Computed values

Formula, Space group, Functional, Magnetic moment [μ_B/atom]
hexagonal Mn3Hf2Ge, "P63/mmc, no. 194", DFT (r2SCAN), 0.00
hexagonal Fe3V2Ge, "P63/mmc, no. 194", DFT (r2SCAN), 0.00
tetragonal AlGaCuO4, "P4122, no. 91", DFT (r2SCAN), 0.00
VSb3(PO4)6, R3, r2SCAN+U, 0.06
orthorhombic VSb, "Pnma, no. 62", DFT (r2SCAN), 0.00
monoclinic HgAg2K3F9, "C2/m, no. 12", DFT (r2SCAN), 0.00
triclinic Mo4V8Ga3S24, "P1, no. 1", DFT (r2SCAN), 0.18
rhombohedral HgLa7Br12, "R-3, no. 148", r2SCAN+rVV10, 0.00
Ni7Pt5, P2, DFT (r2SCAN), 0.62
hexagonal Sn2FeTa6, "P-62m, no. 189", DFT (r2SCAN), 0.00
orthorhombic AlY2La, "Immm, no. 71", DFT (r2SCAN), 0.00
Co8Rh2Pt, C2/m, DFT (r2SCAN), 1.62
tetragonal Sr11Sb10, "I4/mmm, no. 139", r2SCAN+rVV10, 0.04
CsCu3Zn2V2O10Cl, C2, r2SCAN+U, 0.00
monoclinic Co2YCsBr8, "C2/m, no. 12", r2SCAN+U+rVV10, 0.00
orthorhombic Ta5EuK2O15, "Pbam, no. 55", DFT (r2SCAN), 0.26